Q: What does DFT-r2SCAN give for a Sb substitutional on Si (6-fold site) in TiTaSi (P31m, no. 157) (1 in 9) (remark: doubtful: the average over energy may be far from the value at the Fermi level itself, and can even change the other way)?
A: The near-Fermi-level density of states (DOS, window half-width ≈ 0.4 eV) is 0.757 states/eV per atom.

Task: estimate the DFT-HSE06 result for an Al substitutional on In (4-fold site) in ScIn2S4 (Imma, no. 74) (1 in 8).
Answer: near-Fermi-level density of states (DOS, window half-width ≈ 0.4 eV) 0.234 states/eV per atom

Q: What does r2SCAN+rVV10 give for a neutral Ni-on-Y antisite in MgYNi4 (F-43m) (24-atom cell)?
A: The near-Fermi-level density of states (DOS, window half-width ≈ 0.4 eV) is 0.970 states/eV per atom.

Task: estimate the revTPSS result for Mg2Ti3In (Amm2, no. 38).
Answer: near-Fermi-level density of states (DOS, window half-width ≈ 0.4 eV) 1.047 states/eV per atom

Task: estimate the HISS result for a Sr substitutional on Ba in Ba2AuSb (P4/mmm, no. 123) (25% Sr).
Answer: near-Fermi-level density of states (DOS, window half-width ≈ 0.4 eV) 0.274 states/eV per atom

Task: estimate the DFT-PBEsol result for Hf2NbAg (P4/mmm).
Answer: near-Fermi-level density of states (DOS, window half-width ≈ 0.4 eV) 0.992 states/eV per atom

Q: What does DFT-r2SCAN give for the neutral Si vacancy (site 2 of 4) in Ti5Nb5Si6 (Cm, no. 8) (48-atom cell)?
A: The near-Fermi-level density of states (DOS, window half-width ≈ 0.4 eV) is 0.703 states/eV per atom.

Q: What does DFT-PBEsol give for a Bi substitutional on Sn (next to 2 S and 4 Te) in TiSn3S4Te4 (C2, no. 5) (1 in 6)?
A: The near-Fermi-level density of states (DOS, window half-width ≈ 0.4 eV) is 0.392 states/eV per atom.

Task: estimate the DFT-PBEsol result for a neutral native Sc interstitial in LaScC (Pmmn, no. 59) (36-atom cell).
Answer: near-Fermi-level density of states (DOS, window half-width ≈ 0.4 eV) 0.848 states/eV per atom

Task: estimate the DFT (LDA) result for SbP (antimony phosphide) (P-1, no. 2).
Answer: near-Fermi-level density of states (DOS, window half-width ≈ 0.4 eV) 0.227 states/eV per atom

Task: estimate the rVV10 result for the neutral Pd vacancy in CaCoPdGe2 (I-4m2, no. 119) (25-atom cell).
Answer: near-Fermi-level density of states (DOS, window half-width ≈ 0.4 eV) 0.618 states/eV per atom, spin polarization P close to the Fermi level -0.49 %, total spin magnetic moment of the cell 2.68 μ_B and max. atomic spin moment ms 0.816 μ_B

Q: What does DFT-r2SCAN give for a Mn substitutional on Pd in HfPdCuIn (F-43m, no. 216) (1 in 8)?
A: The near-Fermi-level density of states (DOS, window half-width ≈ 0.4 eV) is 0.428 states/eV per atom, the spin polarization P close to the Fermi level is -16.31 %, the total spin magnetic moment of the cell is 3.186 μ_B and the max. atomic spin moment ms is 3.482 μ_B.

Task: estimate the DFT-r2SCAN result for Ba2Ag3HgGa6 (P-6m2, no. 187).
Answer: near-Fermi-level density of states (DOS, window half-width ≈ 0.4 eV) 0.352 states/eV per atom, arithmetic mean of the Voigt and Reuss shear moduli 25.81 GPa, E_VRH 67.51 GPa, highest zone-center phonon frequency of the computed cell 189.3 cm^-1, Poisson's ratio (Voigt–Reuss–Hill average) 0.308 and longitudinal sound velocity vl (polycrystalline) 3.485 km s⁻¹

Task: estimate the DFT-PBEsol result for W3SiO8 (Immm).
Answer: near-Fermi-level density of states (DOS, window half-width ≈ 0.4 eV) 0.298 states/eV per atom

Q: What does DFT-HSE06 give for an Au substitutional on Pt (next to 3 Ca, 4 Pt, 3 Sn and 1 Y) in CaYPt4Sn2 (P-6m2, no. 187) (1 in 16)?
A: The near-Fermi-level density of states (DOS, window half-width ≈ 0.4 eV) is 0.384 states/eV per atom.

Task: estimate the DFT-HSE06 result for Pt4Cu3 (I4/mmm, no. 139).
Answer: near-Fermi-level density of states (DOS, window half-width ≈ 0.4 eV) 0.589 states/eV per atom

Task: estimate the DFT-PBEsol result for ordered Ge1.5Si3.5C (Cm, no. 8).
Answer: near-Fermi-level density of states (DOS, window half-width ≈ 0.4 eV) 0.086 states/eV per atom

Task: estimate the mBEEF result for RhPtGa4 (P4/mmm, no. 123).
Answer: near-Fermi-level density of states (DOS, window half-width ≈ 0.4 eV) 0.424 states/eV per atom

Q: What does DFT-r2SCAN give for Ti3PtC2 (P63/mmc, no. 194)?
A: The near-Fermi-level density of states (DOS, window half-width ≈ 0.4 eV) is 0.517 states/eV per atom.

Task: estimate the r2SCAN+SOC result for a neutral Nb-on-Ta antisite in TaNb7 (I4/mmm) (32-atom cell).
Answer: near-Fermi-level density of states (DOS, window half-width ≈ 0.4 eV) 1.381 states/eV per atom

Q: What does DFT (LDA) give for an As substitutional on Sn in Fe2TlSnO6 (R3, no. 146) (1 in 4) (remark: doubtful: the cells may differ in a second way, such as a distortion that only some of them made, so their differences needn't come from the stated change)?
A: The near-Fermi-level density of states (DOS, window half-width ≈ 0.4 eV) is 0.493 states/eV per atom, the spin polarization P close to the Fermi level is -12.30 % and the total spin magnetic moment of the cell is 1.723 μ_B.

Task: estimate the DFT-r2SCAN result for SrPdIn4 (Cmcm, no. 63).
Answer: near-Fermi-level density of states (DOS, window half-width ≈ 0.4 eV) 0.367 states/eV per atom, arithmetic mean of the Voigt and Reuss shear moduli 27.51 GPa, E_VRH 70.97 GPa, Poisson's ratio (Voigt–Reuss–Hill average) 0.290, longitudinal sound velocity vl (polycrystalline) 3.563 km s⁻¹ and polycrystalline transverse sound velocity 1.938 km s⁻¹

Task: estimate the DFT-r2SCAN result for Nb3Mo3AgAl (R3, no. 146).
Answer: near-Fermi-level density of states (DOS, window half-width ≈ 0.4 eV) 1.007 states/eV per atom

Task: estimate the r2SCAN+rVV10 result for Ca2CoPt3Si4 (P-4m2).
Answer: near-Fermi-level density of states (DOS, window half-width ≈ 0.4 eV) 0.410 states/eV per atom, spin polarization P close to the Fermi level 2.32 % and max. atomic spin moment ms 1.000 μ_B